DFT results

NiAl in Pm-3m, Au migration by the vacancy mechanism, on Ni's site, paired with a vacancy of Ni
functional: optB86b-vdW on r2SCAN geometries
remark: not checked against measurements
solute-vacancy binding energy (positive if they attract): 0.09 eV